DFT results

transition-state theory on HSE06-D3(BJ)//r²SCAN+rVV10 predicts that the reaction MeSH → SMe* + H* (by S-H scission, opening one of the surface's Si-O bonds; MeSH = methanethiol) on SiOCH, modeled as methylated amorphous SiO2 with 2.8 Si-CH3 and 1.4 OH per nm² (1.45 nm² cell, gas at 10 Pa) (remark: r2SCAN+rVV10 missed its lab check on sticking probabilities; one patch of a glass that a learned potential made; the slab may have a lower form) has an activation energy for reaction out of the adsorbed state from the Arrhenius equation at 250 °C of 1.38 eV, a log10(k/s⁻¹) from the adsorbed state at 250 °C of -1.9, a log10 kr (reverse reaction, kr in s⁻¹) at 250 °C of 2.8 and a log10(r_fwd / s⁻¹) per site at 250 °C, reverse reaction neglected of -7.9. LAK on r²SCAN geometries predicts that an O atom (bonded to 2 In, 1 Ga and 1 Zn; 2.53 Å from the defect) at an O vacancy (charge 0; the missing O was bonded to 1 In, 1 Ga and 2 Zn; nearest metals In at 1.5 Å, Ga at 1.8 Å, Zn at 2.2 Å, Zn at 2.7 Å and Ga at 3.5 Å) in melt-quenched amorphous InGaZnO4 (quench rate 3 K/ps) (remark: such values missed their lab check; a learned potential made the glass; includes a lasting rearrangement of the glass) has a ¹⁷O quadrupolar coupling constant C_Q of -2.57 MHz. r2SCAN predicts that R3m-structured InGaZnO4 with 7.7×10²⁰ W atoms per cubic centimeter in place of 6.25% of its In atoms (crystal with Ga and Zn in separate layers, periodic array of neutral dopants, at the undoped r2SCAN lattice, site symmetry 3m, no spin-orbit coupling) (remark: not checked against measurements; dopant states pin the Fermi level, so the carrier count is an estimate) has a mean energy of the second-lowest majority-spin W d level in the conduction band (above the valence band edge) of 2.46 eV, a bottom of the second-lowest majority-spin W d level in the conduction band (above the valence band edge) of 2.43 eV, a top of the second-lowest majority-spin W d level in the conduction band (above the valence band edge) of 2.48 eV, a filling of the second-lowest majority-spin W d level in the conduction band of 71 % and a share on W of the second-lowest majority-spin W d level in the conduction band of 73 %. transition-state theory on optB88-vdW//r²SCAN+rVV10 gives H2 adsorbed on a-Al2O3 (OH coverage 7.2 nm⁻²) after O-H(surf) + Ru(PhEt)(Et-chd)(g) → O-Ru(PhEt)(Et-chd·H)(surf) (1.11 nm² cell, gas at 10 Pa) (remark: not checked against measurements; one patch of a glass that a learned potential made; the slab has a lower form) a log10 of the equilibrium site occupancy (fraction of sites) by the intact molecule at 250 °C, neglecting reactions of -7.0. HSE06-D3(BJ)//r²SCAN+rVV10 predicts that a full inhibitor layer of methanethiol (bound by MeSH + NH2* → CH3S* + NH3) on amorphous Si3N4 with surface densities of 4.3 NH2 and 4.3 NH per nm² (1.16 nm² cell, 3.4 molecules per nm²) (remark: r2SCAN+rVV10 missed its lab check on layers' densities and losses; one patch of a glass that a learned potential made; the slab has a lower form; this layer may not form) has a total reaction energy of the layer divided by its number of molecules of -0.24 eV and a ΔE for re-adding the most weakly bound molecule to the layer of -0.12 eV. binary-encounter-Bethe (BEB) theory on Hartree-Fock orbitals with an ωB97M-V threshold gives gaseous As(NMe2)3 (name: tris(dimethylamino)arsine) (remark: not checked against measurements) a σ_max (total electron-impact ionization) of 26.8 Å² and an E(σ_max) for electron-impact ionization of 74 eV. PBEsol predicts that wurtzite AlN doped with 4.17% Gd on the cation sites (stress-free, one quasi-random Al46Gd2N48 cell) (remark: the same calculation in r2SCAN+rVV10 missed its lab check) has an ordinary component of the high-frequency dielectric tensor, E ⊥ c of 4.74 and a high-frequency dielectric constant parallel to the c axis of 4.94. r²SCAN+rVV10 predicts that HfCl4 adsorbed on a full inhibitor layer of hexafluoroacetylacetone (enol) (bound by Hhfac → C5HO2F6* + ½ H2; 2.7 per nm²), less one molecule per cell, on clean Cu(111) (1.48 nm² cell) (remark: not checked against measurements) has a non-dissociative adsorption energy (negative if bound) of -1.24 eV.